Calculated properties

RPBE on r²SCAN geometries gives beryllium impurity atoms dissolved in hexagonal Pd2Si (palladium silicide) in P-62m (element-rich limits at μi = μi(pure element) or where a vacancy formation energy reaches zero, other compounds neglected) (remark: the same calculation in r2SCAN missed its lab check; this route is in doubt) an equilibrium activation energy of diffusion by Pd vacancies, from its most stable site (Pd-rich) of 4.54 eV and an equilibrium activation energy of diffusion by Pd vacancies, from its most stable site (Si-rich) of 1.38 eV.